{"compound": "indium(I) bromide", "space_group": "Cmcm", "method": "derived from G0W0 with the Wannier-Mott model (from r2SCAN)", "calculated abs(E_g,opt − 3.1 eV) [eV]": 1.31}
{"compound": "Sr2PCl", "space_group": "R-3m", "method": "derived from G0W0 with the Bethe-Salpeter equation (from r2SCAN)", "calculated abs(E_g,opt − 3.1 eV) [eV]": 0.55}
{"compound": "KLi2P", "space_group": "Pmmn", "method": "derived from G0W0 with the Wannier-Mott model (from r2SCAN)", "calculated abs(E_g,opt − 3.1 eV) [eV]": 1.00}